Computed values

GW (G0W0 from PBE) gives tetragonal ScAlN$_{2}$ (P4/mmm) a calculated minimum direct band gap of 1.827 eV.

PBEsol0 gives orthorhombic In$_{2}$AlAs$_{2}$Sb (Imm2) a calculated minimum direct band gap of 1.104 eV.